First-principles data

Within BLYP, Ga3InP2As2 (Pmm2) is found to have a calculated smallest direct gap of 0.664 eV.

In2SeS (P3m1) was studied in GW (G0W0@PBEsol), where its calculated smallest direct gap equals 1.018 eV.